First-principles data

According to r2SCAN + spin-orbit coupling, positive charge carriers (holes) in V2O11Se2 (space group C2/c, monoclinic) has an absolute Seebeck coefficient S(T = 300 K) at doping level N = 1e+18 cm⁻³ of 722 uV/K, an absolute Seebeck coefficient S(T = 300 K) at doping level N = 1e+19 cm⁻³ of 524 uV/K, an absolute Seebeck coefficient S(T = 300 K) at doping level N = 1e+20 cm⁻³ of 326 uV/K and an absolute Seebeck coefficient S(T = 300 K) at doping level N = 1e+21 cm⁻³ of 130 uV/K.

At the r2SCAN + spin-orbit coupling level, La4O4Se2S (space group Amm2, orthorhombic) shows a thermoelectric power of the undoped crystal at 900 K with density-of-states scattering of -924 uV/K.